DFT results

[optB88-vdW//rev-vdW-DF2] conversion of adsorbed Rh(CH2CHCH2)3 and adsorbed oxygen into adsorbed Rh(CH2CHCH2)2 and adsorbed CH2CHCH2O on Rh(111) (remark: the same calculation in rev-vdW-DF2 missed its lab check; a lower path, on which other bonds change too, may exist; the barrier may be far too high, as the path may not begin at the reactant's lowest pose; only an estimate, as no saddle converged): ΔE‡ from the separately adsorbed reactants = 0.65 eV
[r2SCAN+rVV10//rev-vdW-DF2] reaction Ir(hfac)(CO)2* + O* → Ir(CF3C(O)CC(CF3)O)(CO)2* + OH* on Ir(111) precovered with 5.0 O per nm², 1.61 nm² cell, hfac: hexafluoroacetylacetonate (remark: the same calculation in rev-vdW-DF2 missed its lab check on clean surfaces' barriers): ΔE‡ from the separately adsorbed reactants = 1.85 eV